Task: estimate the PBEsol ΔSCF on r2SCAN+rVV10 geometries result for an O atom (in C2H6GaO3; bonded to 2 O) of the adsorbed product of the step O-GaMe2* + O3 → O-GaMe(CH2-OOOH)* (earlier: GaMe3 binds at O-H and loses Me as CH4) on α-cristobalite SiO2(101) with 4.9 single silanols per nm² (coverage 0.61 per nm²) (remark: its lab check passed, but had no case like this; the product may have lower forms; less sure, as electrons probably drifted into a level that the hole pulls down).
Answer: O 1s XPS peak position on a binding-energy scale zeroed at the adsorbate-free surface's vacuum level and calibrated with one measured line 540.30 eV and O 1s binding energy shift relative to the substrate peak 2.36 eV